{"compound": "orthorhombic TiNbCo4Al2", "space_group": "Pmm2", "system": "+2% [001] uniaxial strain, lateral dimensions fixed", "method": "DFT (PBEsol)", "density of electronic states g(E) within roughly 0.2 eV on either side of the Fermi level [states/eV per atom]": 0.971, "strain energy per atom [meV per atom]": 3.634, "uniaxial stress σ (positive in tension) [GPa]": 4.815}
{"compound": "hexagonal TiReS4", "space_group": "P-6m2", "system": "P = 4 GPa", "method": "LDA (VWN)", "density of electronic states g(E) within roughly 0.2 eV on either side of the Fermi level [states/eV per atom]": 0.752}
{"compound": "tetragonal TaRhIr2", "space_group": "P4/mmm", "method": "DFT (PBE)", "density of electronic states g(E) within roughly 0.2 eV on either side of the Fermi level [states/eV per atom]": 0.392, "Fermi velocity averaged over the Fermi surface [10⁵ m/s]": 6.094}
{"compound": "monoclinic Nb2Mo4IrPt", "space_group": "Pm", "system": "+1.6% [010] uniaxial strain, lateral dimensions fixed", "method": "DFT (PBEsol)", "density of electronic states g(E) within roughly 0.2 eV on either side of the Fermi level [states/eV per atom]": 1.138}
{"compound": "rhombohedral ordered Li3Cd0.5Zn0.5", "space_group": "R-3m", "method": "DFT-LDA", "density of electronic states g(E) within roughly 0.2 eV on either side of the Fermi level [states/eV per atom]": 0.440}
{"compound": "rhombohedral ordered Ta0.2Nb0.8N", "space_group": "R-3m", "method": "DFT (PBEsol)", "density of electronic states g(E) within roughly 0.2 eV on either side of the Fermi level [states/eV per atom]": 0.476}
{"compound": "rhombohedral MgRuPBi", "space_group": "R3m", "method": "r2SCAN meta-GGA", "density of electronic states g(E) within roughly 0.2 eV on either side of the Fermi level [states/eV per atom]": 0.557, "Fermi velocity averaged over the Fermi surface [10⁵ m/s]": 5.109}
{"compound": "rhombohedral ordered In0.5Ga0.5As", "space_group": "R-3m", "method": "PBE+D4", "density of electronic states g(E) within roughly 0.2 eV on either side of the Fermi level [states/eV per atom]": 0.548, "Fermi velocity averaged over the Fermi surface [10⁵ m/s]": 7.795}
{"compound": "tetragonal NbNi3", "space_group": "I4/mmm", "system": "P = 6 GPa", "method": "DFT (PBEsol)", "density of electronic states g(E) within roughly 0.2 eV on either side of the Fermi level [states/eV per atom]": 0.405, "Fermi velocity averaged over the Fermi surface [10⁵ m/s]": 4.125}
{"compound": "D022 tantalum trialuminide", "space_group": "I4/mmm", "system": "using the TaGa3 cell parameters", "method": "DFT (PBE)", "density of electronic states g(E) within roughly 0.2 eV on either side of the Fermi level [states/eV per atom]": 0.156, "Fermi velocity averaged over the Fermi surface [10⁵ m/s]": 3.646}
{"compound": "NbRu2Al", "space_group": "Fm-3m", "method": "r²SCAN+SOC", "density of electronic states g(E) within roughly 0.2 eV on either side of the Fermi level [states/eV per atom]": 0.039}
{"compound": "hexagonal NbFeB", "space_group": "P-62m", "method": "DFT (PBE)", "remark": "doubtful", "density of electronic states g(E) within roughly 0.2 eV on either side of the Fermi level [states/eV per atom]": 0.693, "near-EF spin polarization [%]": 0.09, "maximum spin magnetic moment on a single atom [μB]": 0.141}
{"compound": "cubic zirconium monogermanide (ZrGe)", "space_group": "Fm-3m", "method": "DFT (PBEsol)", "density of electronic states g(E) within roughly 0.2 eV on either side of the Fermi level [states/eV per atom]": 0.251, "Fermi velocity averaged over the Fermi surface [10⁵ m/s]": 4.675, "Voigt–Reuss–Hill shear modulus [GPa]": 49.90, "Young's modulus (Voigt–Reuss–Hill average) [GPa]": 131.5, "elastic constant C11 [GPa]": 290.4, "elastic constant C12 [GPa]": 34.88}
{"compound": "tetragonal Ti5C2N3", "space_group": "I4/mmm", "method": "DFT-LDA", "density of electronic states g(E) within roughly 0.2 eV on either side of the Fermi level [states/eV per atom]": 0.348}
{"compound": "Sr2RuO2S2", "space_group": "Imm2", "system": "+2% biaxial strain in the (001) plane", "method": "r2SCAN meta-GGA", "remark": "doubtful: the average over energy may be far from the value at the Fermi level itself, and can even change the other way", "density of electronic states g(E) within roughly 0.2 eV on either side of the Fermi level [states/eV per atom]": 0.532}
{"compound": "LaAgO3", "space_group": "R-3c", "system": "started as R-3c", "method": "LAK", "remark": "doubtful", "density of electronic states g(E) within roughly 0.2 eV on either side of the Fermi level [states/eV per atom]": 0.173}
{"compound": "tetragonal Pd2Pt3", "space_group": "I4/mmm", "method": "DFT (PBE)", "density of electronic states g(E) within roughly 0.2 eV on either side of the Fermi level [states/eV per atom]": 1.984}
{"compound": "rock-salt SiC", "space_group": "Fm-3m", "method": "DFT-LDA", "density of electronic states g(E) within roughly 0.2 eV on either side of the Fermi level [states/eV per atom]": 0.141}
{"compound": "Nb2RuCu", "space_group": "P4/mmm", "system": "-2% uniaxial strain along [001]", "method": "r2SCAN meta-GGA", "density of electronic states g(E) within roughly 0.2 eV on either side of the Fermi level [states/eV per atom]": 0.737, "Fermi velocity averaged over the Fermi surface [10⁵ m/s]": 3.091, "strain energy per atom [meV per atom]": 1.792, "uniaxial stress σ (positive in tension) [GPa]": -1.752}
{"compound": "hexagonal ordered NiAs0.5Sb0.5", "space_group": "P-6m2", "system": "P = 4 GPa", "method": "SCAN", "density of electronic states g(E) within roughly 0.2 eV on either side of the Fermi level [states/eV per atom]": 0.413, "Fermi velocity averaged over the Fermi surface [10⁵ m/s]": 6.771}
{"compound": "monoclinic PdIr3SiGe3", "space_group": "Pm", "system": "using the PdNi3SiGe3 cell parameters", "method": "DFT (PBEsol)", "density of electronic states g(E) within roughly 0.2 eV on either side of the Fermi level [states/eV per atom]": 0.292}
{"compound": "B2 W0.5Mo0.5", "space_group": "Pm-3m", "method": "r2SCAN meta-GGA", "density of electronic states g(E) within roughly 0.2 eV on either side of the Fermi level [states/eV per atom]": 0.476, "Fermi velocity averaged over the Fermi surface [10⁵ m/s]": 6.582, "structural energy difference relative to the Ama2 form [meV per atom]": -107.0}
{"compound": "tetragonal ZrBrCl", "space_group": "P4/nmm", "method": "DFT-LDA", "density of electronic states g(E) within roughly 0.2 eV on either side of the Fermi level [states/eV per atom]": 1.220}
{"compound": "trigonal CV2", "space_group": "P-3m1", "method": "DFT (PBE)", "density of electronic states g(E) within roughly 0.2 eV on either side of the Fermi level [states/eV per atom]": 0.535, "Fermi velocity averaged over the Fermi surface [10⁵ m/s]": 2.110}
{"compound": "InGaNAs", "space_group": "Pm", "system": "+0.5% uniaxial strain along [010]", "method": "DFT (PBEsol)", "density of electronic states g(E) within roughly 0.2 eV on either side of the Fermi level [states/eV per atom]": 0.103, "strain energy per atom [meV per atom]": 0.112, "uniaxial stress σ (positive in tension) [GPa]": 0.521}
{"compound": "orthorhombic Ti2Pd3", "space_group": "Cmcm", "system": "under +2.4% shear between [010] and [001]", "method": "DFT (PBE)", "density of electronic states g(E) within roughly 0.2 eV on either side of the Fermi level [states/eV per atom]": 0.819}
{"compound": "orthorhombic Co4HfZrSi4", "space_group": "Cmmm", "system": "P = 2.5 GPa", "method": "DFT (PBE)", "density of electronic states g(E) within roughly 0.2 eV on either side of the Fermi level [states/eV per atom]": 0.522}
{"compound": "rhombohedral ordered InTe0.5S0.5", "space_group": "R-3m", "method": "WC", "density of electronic states g(E) within roughly 0.2 eV on either side of the Fermi level [states/eV per atom]": 0.514, "Fermi velocity averaged over the Fermi surface [10⁵ m/s]": 6.851}
{"compound": "tetragonal AgHf2Sb3", "space_group": "P-4m2", "method": "DFT-LDA", "density of electronic states g(E) within roughly 0.2 eV on either side of the Fermi level [states/eV per atom]": 0.495}
{"compound": "tetragonal LaNi2Ge2", "space_group": "I4/mmm", "method": "DFT (PBE)", "density of electronic states g(E) within roughly 0.2 eV on either side of the Fermi level [states/eV per atom]": 0.786}
{"compound": "trigonal ordered Sn0.75Si0.25", "space_group": "P3m1", "system": "-2.25% [0001] uniaxial strain, lateral dimensions fixed", "method": "DFT-LDA", "density of electronic states g(E) within roughly 0.2 eV on either side of the Fermi level [states/eV per atom]": 0.097}
{"compound": "MoSiC2", "space_group": "P-4m2", "system": "+3% biaxial strain in the (001) plane, other dimensions held", "method": "DFT (PBEsol)", "density of electronic states g(E) within roughly 0.2 eV on either side of the Fermi level [states/eV per atom]": 0.668, "Fermi velocity averaged over the Fermi surface [10⁵ m/s]": 3.924, "strain energy per atom [meV per atom]": 26.73, "⟨σ∥⟩ (tension positive) [GPa]": 11.86}